Computed values

Q: What does GAM give for NbCo4Pt in #216 (+1.5% biaxial strain in the (001) plane)?
A: The magnetization M is 1.1 μB/atom.

Task: estimate the DFT (PBEsol) result for CrFe3PtNi in #6 (remark: doubtful).
Answer: magnetization M 0.9 μB/atom

Task: estimate the r2SCAN+D3(BJ) result for C14H20MnN2S10 in P-1.
Answer: magnetization M 0.1 μB/atom

Task: estimate the vdW-DF2 result for Hf2VS6 in #148 (at 1 GPa).
Answer: magnetization M 0.1 μB/atom

Q: What does DFT (PBEsol) give for PrSeCl in P4/nmm (on the lattice of PrTeCl)?
A: The magnetization M is 0.7 μB/atom.

Task: estimate the r2SCAN0 result for VInSbF6 in P3 (spins parallel).
Answer: magnetization M 0.3 μB/atom

Task: estimate the MS-PBEl result for Fe2Co4AlGa in #129.
Answer: magnetization M 1.3 μB/atom

Q: What does hybrid DFT (HSE06) give for Ba6Ni5O15 in #155 (+2% biaxial strain in the (10-10) plane)?
A: The magnetization M is 0.1 μB/atom.

Task: estimate the HISS result for NiPd4In in Cmmm (at 6 GPa) (remark: doubtful: it relaxed to a cell whose proportions differ from the given one's by over 8%).
Answer: magnetization M 0.2 μB/atom

Q: What does rSCAN give for Rb4MoS4 in #215 (+1.2% shear strain between [110] and [001])?
A: The magnetization M is 0.2 μB/atom.

Q: What does hybrid DFT (HSE06) give for Ir3Co in #139 (+2% uniaxial strain along [001], other dimensions held)?
A: The magnetization M is 0.7 μB/atom.

Q: What does DFT (LDA) give for MnZn12 in Im-3 (on the lattice of MnAl12)?
A: The magnetization M is 0.2 μB/atom.

Task: estimate the DFT (PBEsol) result for LaFeIrGa2 in #119 (on the lattice of LaFeIrSi2).
Answer: magnetization M 0.3 μB/atom

Task: estimate the DFT (r2SCAN) result for CrCo7 in #123 (+1.5% biaxial strain in the (001) plane).
Answer: magnetization M 1.9 μB/atom

Task: estimate the WC result for MnCoGe in #194.
Answer: magnetization M 1.0 μB/atom
As measured, it has a saturation moment per atom of 0.9 μB (Ni2In type).

Task: estimate the DFT (r2SCAN) result for ErZrBi in #129 (at 1.5 GPa).
Answer: magnetization M 0.9 μB/atom

Q: What does DFT (LDA) give for UWB4 in Cmmm?
A: The magnetization M is 0.0 μB/atom.

Task: estimate the BLYP result for CoCd in #191 (spins 120° order).
Answer: magnetization M 0.0 μB/atom

Q: What does r2SCAN+rVV10 give for Ti3Cr3CN5 in #156?
A: The magnetization M is 0.7 μB/atom.

Task: estimate the DFT (r2SCAN) result for Co2NiAl in P4/mmm.
Answer: magnetization M 0.8 μB/atom

Task: estimate the r2SCAN+SOC result for TiFe3 in #221 (remark: doubtful).
Answer: magnetization M 1.4 μB/atom

Task: estimate the DFT (PBEsol) result for TiVMo2O6 in #146 (+2% uniaxial strain along [0001]) (remark: doubtful).
Answer: magnetization M 0.1 μB/atom

Task: estimate the DFT (PBEsol) result for RhCo3Ni2Pt6 in #139.
Answer: magnetization M 0.7 μB/atom

Q: What does GAM give for VHfTaS6 in #146?
A: The magnetization M is 0.2 μB/atom.